Relaxed structures from a DFT study of a free-standing 0.59 nm thick (101) film of MoSi2 (I4/mmm); 6 atomic layers, both faces Si-terminated and cut 0.99 Å above the next Mo layer, with 7.4 N atoms/nm² adsorbed in an ordered layer on the top face

They can include metastable forms, forms that only their symmetry keeps from distorting, and reference structures, such as a clean host or a free molecule. Many lattices were held, and may come from another functional.

A film (2 Mo, 1 N and 4 Si atoms), relaxed in PBEsol:
7
Lattice="3.2033 0 0 1.6017 4.2253 0 0 0 20" pbc="T T F"
Si 1.835 2.981 7.522
Mo 3.437 1.212 8.515
Si 3.437 3.668 9.339
Si 1.835 1.976 10.311
Mo 0.234 0.057 11.287
N 1.835 1.104 12.016
Si 1.835 2.553 12.996

A film (2 Mo, 1 N and 4 Si atoms), relaxed in PBEsol:
7
Lattice="3.2033 0 0 1.6017 4.2253 0 0 0 20" pbc="T T F"
Si 1.625 2.78 7.621
Mo 3.227 1.028 8.596
Si 3.227 3.492 9.421
Si 1.625 1.701 10.406
Mo 1.626 4.183 11.569
Si 3.229 2.557 12.514
N 3.226 0.978 13.121

A film (2 Mo, 1 N and 4 Si atoms), relaxed in PBEsol:
7
Lattice="3.2033 0 0 1.6017 4.2253 0 0 0 20" pbc="T T F"
Si 1.553 2.952 7.684
Mo 3.153 1.182 8.634
Si 3.153 3.645 9.481
Si 1.549 1.865 10.451
Mo 3.15 0.06 11.518
Si 3.144 2.341 12.457
N 3.151 3.97 12.912

A film (2 Mo, 1 N and 4 Si atoms), relaxed in PBEsol:
7
Lattice="3.2033 0 0 1.6017 4.2253 0 0 0 20" pbc="T T F"
Si 1.607 2.809 7.628
Mo 3.209 1.022 8.505
Si 3.209 3.502 9.448
Si 1.607 1.696 10.355
Mo 1.607 4.163 11.367
Si 3.209 2.322 12.464
N 1.607 2.967 13.004

A film (2 Mo, 1 N and 4 Si atoms), relaxed in r2SCAN:
7
Lattice="3.2033 0 0 1.6017 4.2253 0 0 0 20" pbc="T T F"
Si 1.607 2.808 7.63
Mo 3.209 1.026 8.494
Si 3.209 3.503 9.451
Si 1.607 1.691 10.344
Mo 1.607 4.162 11.368
Si 3.209 2.342 12.469
N 1.607 2.948 13.015

A film (2 Mo, 1 N and 4 Si atoms), relaxed in PBEsol:
7
Lattice="3.2033 0 0 1.6017 4.2253 0 0 0 20" pbc="T T F"
Si 1.36 3.152 7.745
Mo 2.962 1.361 8.654
Si 2.962 3.854 9.617
Si 1.36 2.104 10.38
Mo 2.962 0.303 11.509
Si 1.36 2.27 12.771
N 2.962 1.564 13.14

A film (2 Mo, 1 N and 4 Si atoms, net moment 0.2 μB), relaxed in r2SCAN:
7
Lattice="3.2033 0 0 1.6017 4.2253 0 0 0 20" pbc="T T F"
Si 1.36 3.155 7.742
Mo 2.962 1.367 8.649
Si 2.962 3.853 9.614
Si 1.36 2.097 10.374
Mo 2.962 0.298 11.515
Si 1.36 2.258 12.772
N 2.962 1.581 13.15
